Simulation summary

| Compound | Symmetry | Case | Functional | Maximum local spin moment [Bohr magnetons] | observed |
|---|---|---|---|---|---|
| spinel Ni2GeO4 | - | +2% biaxial strain in the (001) plane | optB86b-vdW | 1.553 | unstrained Ni2GeO4 (cubic, Fd-3m): ordered moment 2.2 μB (for Ni, 4.2 K) |
| V3GaO8 | No. 8 | -3.6% uniaxial strain along [010] | LDA | 1.391 | - |